Formula, Case, Method, Remark, Layer-resolved density of states at EF for cation layer 7 [per eV per cation], Layer-resolved density of states at EF for cation layer 8 [per eV per cation]
shorted FeCAP made of (001)-oriented Pca21 Hf0.5Zr0.5O2 and Mo(110) electrodes, "8 cation planes thick, ordered alloy, bcc Mo strained to fit the film, single domain, polarization counted from cubic fluorite, with Ge in place of all the outermost cations at its top interface, polarized away from the top interface, planes counted from the interface that the polarization points away from", r2SCAN+rVV10, not checked against measurements; an interface reacted; the film became distorted at an interface, 0.0069, 0.15
ferroelectric Pca2_1 Hf0.5Zr0.5O2(001) film sandwiched between O-terminated IrO2(100) electrodes under short-circuit conditions, "8 cation planes thick, ordered alloy, rutile IrO2 strained to fit the film, abrupt single-domain model, polarization counted from cubic fluorite, with 1 O added for each outermost cation at its top interface, polarized toward the top interface, planes counted from the interface that the polarization points away from", r2SCAN+rVV10, not checked against measurements, 0.0056, 0.046